Computed values

1. otherwise H-covered Si(001)-2×1, reaction BH3(g) → BH2* + H* (dissociative adsorption) at the two atoms of one dimer (bare Ge and bare Ge), 2.36 nm² cell: r²SCAN+rVV10 zero-point energy correction to the activation energy from the adsorbed state -0.04 eV, change in the transition-state energy on including ZPE, versus separated reactants 0.05 eV, zero-point vibrational contribution to ΔE_ads in the pre-reaction state 0.09 eV, ΔE_ZPE of the product state, referenced to the separated reactants 0.07 eV
2. β-Si₃N₄(0001) surface with 6.0 NH₂ groups and 6.0 NH groups per nm², etch step (*N)2(*NH)HfF + H2O(g) → (*N)2HfF(OH)···*NH2 (H2O adding across the Hf-N back bond (to *NH); Hf in place of the reacting Si atom; the site also has a dative bond to *NH), A_cell = 1.50 nm²: r²SCAN+rVV10 ZPE correction to the activation energy from the adsorbed state -0.10 eV, transition-state ZPVE relative to that of the separated reactants 0.04 eV, vibrational zero-point correction to ΔE_ads of the unreacted molecule 0.14 eV, vibrational zero-point correction to the product energy with respect to the infinitely separated reactants 0.15 eV